Cs4Mn3SnCl12 in Im-3m
functional: r2SCAN+U+rVV10
electron DOS effective mass: 2.4 m0
N_c at 300 K: 9.2e+19 cm⁻³
E(next same-spin CB) − E(lowest CB): 0.00 eV
effective mass of holes: 2.2 m0
m*_DOS,h: 2.5 m0
effective density of states for holes at T = 300 K: 1e+20 cm⁻³